crystal, symmetry, system, method, net magnetic moment [μB/atom]
Ir2Co3Ni3, "Pmm2, #25", 1/1 superlattice, HSE12s, 1.39